Compound, Space group, Theory, Remark, Total magnetic moment per atom [μB/atom]
IrCuK₂Cl₆, R3̄, rev-vdW-DF2, -, 0.00
Sn₆NiEr₂, Cmmm, r²SCAN, 4f moments left out, 0.00
CdGeSe₃, I4̄2d, r2SCAN+rVV10, -, 0.00
ScCsCl₂F₂, P4/mmm, r2SCAN+rVV10, -, 0.00
AgSbO₃, Fd3̄m, r²SCAN, -, 0.00
TlCl, Cmcm, r2SCAN+rVV10, -, 0.00
Ti₂BCl₂, R3̄m, rev-vdW-DF2, -, 0.00
Al₂MgS₄, Pc, PBEsol, -, 0.00
InPt₂Ti₂, P4/mbm, r²SCAN, -, 0.00
K₂Si₄O₉, P6₃/m, r²SCAN, -, 0.00
delafossite InAgO₂, -, r2SCAN+rVV10, -, 0.00
Re₂LuBC, Cmcm, LDA, -, 0.00
Tb6Ni2Sn, Immm, r²SCAN, 4f moments left out, 0.00
Co₄Th₄Na, Pmmn, r2SCAN+rVV10, -, 0.00
Pt₃LiP, P6̄2m, r²SCAN, -, 0.00
Th₅La₂Si₁₂, P6/mmm, r2SCAN+rVV10, -, 0.00
Pd4As3Te2, R3m, r²SCAN, -, 0.00
Pt₄Ge₃P, Pm, PBE, -, 0.00
Sc₂Ba₃O₅S, P4/mmm, r²SCAN, -, 0.00
Al₈Mo₃, C2/m, r²SCAN, -, 0.00
CdHgCu₄S₄, C2, r²SCAN, -, 0.00
PoOBr2, Cmcm, r2SCAN+rVV10, -, 0.00
GaFrF₄, P6̄2m, r²SCAN, -, 0.00
Sr₄NTe₂F, P4mm, r2SCAN+rVV10, -, 0.00
ZrAg₂Cl₆, P3̄1m, PBEsol, -, 0.00
BiTlCl₆, C2, optB86b-vdW, -, 0.00
Hg₅P₂Cl₄, P2₁, r2SCAN+rVV10, -, 0.00
Au₃La₂CsSi₃, P6̄m2, PBE, -, 0.00
MoNa₂O₄, Fddd, PBEsol, -, 0.00
AlCuTe₂, P4̄2m, r2SCAN+D4, -, 0.00
AcGaGe, I41md, r²SCAN, -, 0.00
HgSeSO₇, P2₁, HSE06+D3, -, 0.00